{"formula": "monoclinic Rb2SbTe4Y", "sg": "P2/m", "xc": "HSE06", "calculated band gap [eV]": 1.71}
{"formula": "monoclinic PdSe2Te3", "sg": "P2/m", "xc": "HSE06", "calculated band gap [eV]": 0.00}
{"formula": "Ca2CdSeO6", "sg": "R-3", "xc": "HSE06", "calculated band gap [eV]": 3.32}
{"formula": "Ba2AlTaO6", "sg": "P4/mmm", "xc": "PBE0-1/3", "calculated band gap [eV]": 3.64}
{"formula": "cubic InN", "xc": "PBE0", "calculated band gap [eV]": 1.09, "measured": "band gap = 0.61 eV (zincblende, direct)"}
{"formula": "monoclinic Cd2HgSe3", "sg": "Cc", "case": "+1.5% biaxial strain parallel to (001), zero out-of-plane strain", "xc": "HSE06", "calculated band gap [eV]": 0.83}
{"formula": "SrLaCo2N2", "sg": "P-4m2", "xc": "PBEsol", "calculated band gap [eV]": 0.00}
{"formula": "monoclinic Au2CuFrTe2", "sg": "C2/m", "xc": "TASK", "calculated band gap [eV]": 1.78}
{"formula": "tetragonal As2BiCsZn4", "sg": "P4/mmm", "case": "+2% axial strain in the [001] direction", "xc": "PBEsol+SOC", "calculated band gap [eV]": 0.00}
{"formula": "tetragonal Al3Co2Mg", "sg": "P4/mmm", "xc": "HSEsol", "calculated band gap [eV]": 0.00}
{"formula": "tetragonal AgBiOTe", "sg": "P4/nmm", "case": "+1.5% shear, axes [001] and [110]", "xc": "HSE06", "calculated band gap [eV]": 0.59}
{"formula": "Ga2S2Te", "sg": "I41md", "case": "+1.5% biaxial strain in the (110) plane, other dimensions held", "xc": "r2SCAN50", "calculated band gap [eV]": 5.45}
{"formula": "Al2TeSe", "sg": "R3m", "xc": "HSEsol", "calculated band gap [eV]": 1.62}
{"formula": "monoclinic BrCl3CsNa2Rb", "sg": "Cm", "xc": "M11", "calculated band gap [eV]": 9.64}
{"formula": "monoclinic HgMgSe2", "sg": "Cm", "case": "pressure: 4 GPa", "xc": "r2SCAN", "calculated band gap [eV]": 1.22}
{"formula": "rhombohedral CoIr3Sb4Te4", "sg": "R3", "case": "ε_biax = -1.2% in the (0001) plane", "xc": "SCAN+rVV10", "calculated band gap [eV]": 0.53}
{"formula": "rhombohedral Co2ILiO6", "sg": "R3", "xc": "HSE06", "calculated band gap [eV]": 2.22}
{"formula": "rhombohedral SeTeY2", "sg": "R3m", "case": "-0.75% axial strain in the [11-20] direction", "xc": "HSE12s", "calculated band gap [eV]": 0.00}
{"formula": "YFe2GeSi", "sg": "I4mm", "xc": "HSE06", "calculated band gap [eV]": 0.00}
{"formula": "La2GeMoO8", "sg": "I-4", "xc": "LMBJ", "calculated band gap [eV]": 3.20}
{"formula": "tetragonal Si7Sn", "sg": "I-42m", "case": "ε_biax = -2% in the (001) plane", "xc": "PBEsol", "remark": "doubtful: the gap is so narrow that the bands may be crossed or inverted", "calculated band gap [eV]": 0.10}
{"formula": "rhombohedral CaPd2Sb", "sg": "R-3m", "case": "constrained to the SrPd2Sb lattice", "xc": "HSE06", "calculated band gap [eV]": 0.00}
{"formula": "Sc2FeCuCo4C2", "sg": "I4/mmm", "xc": "HSE06", "calculated band gap [eV]": 0.00}
{"formula": "In2GaAlSbAs2P", "sg": "Cm", "xc": "B3PW91", "calculated band gap [eV]": 0.94}
{"formula": "paramontroseite O2V", "case": "ε_biax = +1.2% in the (010) plane", "xc": "HSE06", "remark": "doubtful", "calculated band gap [eV]": 1.19, "measured": "unstrained O2V (monoclinic M1, P21/c): optical gap = 0.6 eV (insulating phase)"}
{"formula": "cubic Ag2F6GaLi", "sg": "Fm-3m", "xc": "HSE06", "calculated band gap [eV]": 4.19}
{"formula": "alpha-BeI2", "sg": "Ibam", "xc": "DD-PBE0", "calculated band gap [eV]": 5.63}
{"formula": "orthorhombic FeMnPt4Ti2", "sg": "Cmmm", "xc": "HSE06", "calculated band gap [eV]": 0.00}
{"formula": "monoclinic Au3F7Si", "sg": "Cm", "xc": "N12-SX", "calculated band gap [eV]": 1.65}
{"formula": "rhombohedral AlGa3Mg2O8", "sg": "R3m", "xc": "HSE06", "calculated band gap [eV]": 4.99}
{"formula": "tetragonal CaMnRhSi2", "sg": "I-4m2", "xc": "HSE06", "calculated band gap [eV]": 0.00}
{"formula": "trigonal Al2As3In2P", "sg": "P3m1", "case": "ε_biax = -1.2% in the (10-10) plane", "xc": "LDA", "calculated band gap [eV]": 0.61}